{"compound": "GeS", "system": "sheet, +1.5% uniaxial strain along a shortest lattice vector, other dimensions held", "method": "PBE", "lowest zone-centre optic mode frequency (negative when imaginary) [cm⁻¹]": 84.34}
{"compound": "NbFeSb", "space_group": "F-43m", "method": "r2SCAN", "lowest zone-centre optic mode frequency (negative when imaginary) [cm⁻¹]": 207.4}
{"compound": "tetragonal WO3", "space_group": "P4/nmm", "system": "+1.5% uniaxial strain parallel to [001]", "method": "PBEsol", "lowest zone-centre optic mode frequency (negative when imaginary) [cm⁻¹]": -129.2}
{"compound": "MgCrF4", "space_group": "Cmmm", "method": "MACE-MPA-0 (machine-learned potential)", "lowest zone-centre optic mode frequency (negative when imaginary) [cm⁻¹]": -196.5}